Calculated properties

Calculations on C14H17N3O2 [P-1, no. 2] with r2SCAN+rVV10 yield an average Bader charge of C of 0.25 e, an average Bader charge of H of 0.16 e, an average Bader charge of O of -1.17 e and an average Bader charge of N of -1.28 e.
With r2SCAN+rVV10, we obtain for Ba3MoN3 [P6_3/m, no. 176] an average Bader charge of Ba of 1.24 e, an average Bader charge of Mo of 1.22 e and an average Bader charge of N of -1.58 e.